{"formula": "Li2ZnGa", "sg": "P-43m", "xc": "DFT-r2SCAN", "ΔR between polarizations at 633 nm [points]": 0}
{"formula": "Ti4ZnN5", "sg": "I4/m, #87", "xc": "DFT-r2SCAN", "ΔR between polarizations at 633 nm [points]": 18, "a* minus b* in the CIE L*a*b* colour space": 21}
{"formula": "ordered Na0.5Li1.5CuSn", "sg": "I-42d, #122", "xc": "DFT-r2SCAN", "ΔR between polarizations at 633 nm [points]": 2, "a* minus b* in the CIE L*a*b* colour space": 80}
{"formula": "Hf3LiN4", "sg": "Pm-3m, #221", "xc": "DFT-r2SCAN", "ΔR between polarizations at 633 nm [points]": 0, "average interband ε2 from 800 to 2500 nm": 0.0, "average 700–1350 nm optical absorption per particle volume for a small spherical nanoparticle in water [μm² per μm³]": 34.8, "average 400–700 nm optical absorption per particle volume for a small spherical nanoparticle in water [μm² per μm³]": 6.0}
{"formula": "Zr12Mg3N16", "sg": "Im-3m, #229", "xc": "DFT-r2SCAN", "ΔR between polarizations at 633 nm [points]": 0, "average interband ε2 from 800 to 2500 nm": 1.4, "average 700–1350 nm optical absorption per particle volume for a small spherical nanoparticle in water [μm² per μm³]": 32.2, "average 400–700 nm optical absorption per particle volume for a small spherical nanoparticle in water [μm² per μm³]": 12.0}
{"formula": "ZnCuLi4Ge2", "sg": "P-4m2, #115", "xc": "r2SCAN+rVV10", "ΔR between polarizations at 633 nm [points]": 1, "a* minus b* in the CIE L*a*b* colour space": 10}
{"formula": "PdCa8", "sg": "Fm-3m, #225", "xc": "DFT-r2SCAN", "ΔR between polarizations at 633 nm [points]": 0, "average interband ε2 from 800 to 2500 nm": 23.3, "average 700–1350 nm optical absorption per particle volume for a small spherical nanoparticle in water [μm² per μm³]": 5.1, "average 400–700 nm optical absorption per particle volume for a small spherical nanoparticle in water [μm² per μm³]": 79.0}
{"formula": "BiSr3F4", "sg": "P4/mmm, #123", "xc": "DFT-r2SCAN", "ΔR between polarizations at 633 nm [points]": 74, "average interband ε2 from 800 to 2500 nm": 0.1, "average 700–1350 nm optical absorption per particle volume for a small spherical nanoparticle in water [μm² per μm³]": 39.0, "average 400–700 nm optical absorption per particle volume for a small spherical nanoparticle in water [μm² per μm³]": 9.3}
{"formula": "LaCI", "sg": "C2/m, #12", "xc": "DFT-r2SCAN", "ΔR between polarizations at 633 nm [points]": 34, "average interband ε2 from 800 to 2500 nm": 8.0, "average 700–1350 nm optical absorption per particle volume for a small spherical nanoparticle in water [μm² per μm³]": 19.7, "average 400–700 nm optical absorption per particle volume for a small spherical nanoparticle in water [μm² per μm³]": 10.9}
{"formula": "Sn12AgPd11Mg9Li15", "sg": "P3m1, #156", "case": "wavelength: 633, thickness: 10", "xc": "r2SCAN+rVV10", "ΔR between polarizations at 633 nm [points]": 1, "a* minus b* in the CIE L*a*b* colour space": 75}
{"formula": "Nb4Ta4Ba7CsO24", "sg": "P4mm, #99", "xc": "DFT-r2SCAN", "ΔR between polarizations at 633 nm [points]": 3, "a* minus b* in the CIE L*a*b* colour space": 34}
{"formula": "In4SrO6", "sg": "Cmcm, #63", "xc": "DFT-r2SCAN", "ΔR between polarizations at 633 nm [points]": 12, "average interband ε2 from 800 to 2500 nm": 4.8, "average 700–1350 nm optical absorption per particle volume for a small spherical nanoparticle in water [μm² per μm³]": 18.2, "average 400–700 nm optical absorption per particle volume for a small spherical nanoparticle in water [μm² per μm³]": 14.8}
{"formula": "AlCu3S4", "sg": "I-42m, #121", "xc": "DFT-r2SCAN", "ΔR between polarizations at 633 nm [points]": 9, "average interband ε2 from 800 to 2500 nm": 9.6, "average 700–1350 nm optical absorption per particle volume for a small spherical nanoparticle in water [μm² per μm³]": 37.6, "average 400–700 nm optical absorption per particle volume for a small spherical nanoparticle in water [μm² per μm³]": 8.5}
{"formula": "LaSr2O3", "sg": "P-3m1, #164", "xc": "DFT-r2SCAN", "ΔR between polarizations at 633 nm [points]": 11, "average interband ε2 from 800 to 2500 nm": 3.8, "average 700–1350 nm optical absorption per particle volume for a small spherical nanoparticle in water [μm² per μm³]": 29.0, "average 400–700 nm optical absorption per particle volume for a small spherical nanoparticle in water [μm² per μm³]": 19.5}
{"formula": "PdCa2Na7", "sg": "P4/nmm, #129", "xc": "DFT-r2SCAN", "ΔR between polarizations at 633 nm [points]": 3, "average interband ε2 from 800 to 2500 nm": 10.0, "average 700–1350 nm optical absorption per particle volume for a small spherical nanoparticle in water [μm² per μm³]": 2.0, "average 400–700 nm optical absorption per particle volume for a small spherical nanoparticle in water [μm² per μm³]": 118.6}
{"formula": "NbSrO3", "sg": "Imma, #74", "xc": "DFT-r2SCAN", "ΔR between polarizations at 633 nm [points]": 0}
{"formula": "SnBaS", "sg": "P4/nmm, #129", "xc": "r2SCAN+rVV10", "ΔR between polarizations at 633 nm [points]": 36, "average interband ε2 from 800 to 2500 nm": 9.7, "average 700–1350 nm optical absorption per particle volume for a small spherical nanoparticle in water [μm² per μm³]": 5.8, "average 400–700 nm optical absorption per particle volume for a small spherical nanoparticle in water [μm² per μm³]": 44.2}
{"formula": "AgZnSe2", "sg": "P-4m2", "xc": "DFT-r2SCAN", "ΔR between polarizations at 633 nm [points]": 12, "average interband ε2 from 800 to 2500 nm": 13.8, "average 700–1350 nm optical absorption per particle volume for a small spherical nanoparticle in water [μm² per μm³]": 29.3, "average 400–700 nm optical absorption per particle volume for a small spherical nanoparticle in water [μm² per μm³]": 8.5}
{"formula": "Sc2YO4", "sg": "Cmcm, #63", "xc": "DFT-r2SCAN", "ΔR between polarizations at 633 nm [points]": 43, "average interband ε2 from 800 to 2500 nm": 8.1, "average 700–1350 nm optical absorption per particle volume for a small spherical nanoparticle in water [μm² per μm³]": 22.0, "average 400–700 nm optical absorption per particle volume for a small spherical nanoparticle in water [μm² per μm³]": 17.0}
{"formula": "HgCs2SbCl6", "sg": "Fm-3m, #225", "case": "wavelength: 633, thickness: 10", "xc": "r2SCAN+rVV10", "ΔR between polarizations at 633 nm [points]": 0}
{"formula": "YB2C2", "sg": "P4/mbm, #127", "xc": "DFT-r2SCAN", "ΔR between polarizations at 633 nm [points]": 22, "average interband ε2 from 800 to 2500 nm": 7.3, "average 700–1350 nm optical absorption per particle volume for a small spherical nanoparticle in water [μm² per μm³]": 15.4, "average 400–700 nm optical absorption per particle volume for a small spherical nanoparticle in water [μm² per μm³]": 23.9}
{"formula": "Y4ON3", "sg": "Pm-3m, #221", "xc": "DFT-r2SCAN", "ΔR between polarizations at 633 nm [points]": 0, "average interband ε2 from 800 to 2500 nm": 2.9, "average 700–1350 nm optical absorption per particle volume for a small spherical nanoparticle in water [μm² per μm³]": 37.8, "average 400–700 nm optical absorption per particle volume for a small spherical nanoparticle in water [μm² per μm³]": 6.2}
{"formula": "K5Te", "sg": "Pmmn", "xc": "DFT-r2SCAN", "ΔR between polarizations at 633 nm [points]": 10, "average interband ε2 from 800 to 2500 nm": 7.6, "average 700–1350 nm optical absorption per particle volume for a small spherical nanoparticle in water [μm² per μm³]": 40.8, "average 400–700 nm optical absorption per particle volume for a small spherical nanoparticle in water [μm² per μm³]": 17.8}
{"formula": "Li17Mg5Pd7Ge7Te4", "sg": "R3m", "xc": "r2SCAN+rVV10", "ΔR between polarizations at 633 nm [points]": 0, "a* minus b* in the CIE L*a*b* colour space": 34}